First-principles data

rhombohedral Cs4F12MnPd3 (R-3m, #166) by DFT (r2SCAN) => magnetic moment per atom 0.15 Bohr magnetons per atom
cubic CdCoCr4O8 (F-43m, #216) by PBE+U => magnetic moment per atom 0.64 Bohr magnetons per atom
cubic HgMn5O8 (F-43m, #216) by DFT (r2SCAN) => magnetic moment per atom 1.50 Bohr magnetons per atom
MnNiH4 (Cmmm) by vdW-DF-C09 => magnetic moment per atom 0.55 Bohr magnetons per atom